When tBuCOOH adsorbed on Ru(0001), with a quarter layer of O in hcp hollows (2×2) (undissociated, 0.99 molecules/nm²) is calculated with r2SCAN+rVV10, the shortest bond from adsorbate O to surface Ru is 2.11 Å, the shortest H-bond donated by the adsorbate (O–H···O, H···acceptor distance) is 1.62 Å, the largest Δr(C–O) upon adsorption is -0.052 Å and the largest Δr(O–H) upon adsorption is 0.035 Å.
We ran r2SCAN+rVV10 on an unsupported 5-cation-layer (001) slab cleaved from ferroelectric o-Hf₀.₅Zr₀.₅O₂ (Pca21) (bulk Ps along c, interleaved Hf and Zr atomic layers, nothing adsorbed, faces named from the direction of Ps as cut) (remark: not checked against measurements; the film left that phase as it relaxed, and what it became depends on the search) and found that its mean bond length of oxygen with 2 cation neighbours on the positively polarised face is 2.03 Å, its mean Bader charge of 2-coordinate oxygen at the positively polarised face is -1.27 e, its mean bond length of oxygen with 3 cation neighbours on the positively polarised face is 2.07 Å, its mean Bader charge of 3-coordinate oxygen at the positively polarised face is -1.30 e, its mean bond length of oxygen with 4 cation neighbours on the positively polarised face is 2.25 Å and its mean Bader charge of 4-coordinate oxygen at the positively polarised face is -1.36 e.
When the gas-phase dissociative electron attachment e⁻ + Si(iPr)F3 → Si(iPr)F2⁻ + F is calculated with PBE0-D3(BJ)//ωB97X-D3(BJ) (remark: not checked against measurements), the minimum energy thermochemically required for the reaction at 0 K is 5.20 eV.
We ran transition-state theory on optB88-vdW//r2SCAN+rVV10 on (1-ethyl-1,4-cyclohexadiene)(ethylbenzene)ruthenium adsorbed on a-SiO₂ (4.1 OH/nm²) (in-plane cell area 1.45 nm²) (remark: not checked against measurements; one patch of a glass that a learned potential made; the reference surface relaxed to a lower form; the slab has a lower form) and found that its Arrhenius activation energy for molecular desorption (250 °C) is 1.40 eV, its 150 °C rate constant for desorption as the intact molecule, as log10(k/s⁻¹) is 2.0, its 250 °C rate constant for desorption as the intact molecule, as log10(k/s⁻¹) is 5.2, its 350 °C rate constant for desorption as the intact molecule, as log10(k/s⁻¹) is 7.4 and its 450 °C rate constant for desorption as the intact molecule, as log10(k/s⁻¹) is 8.9.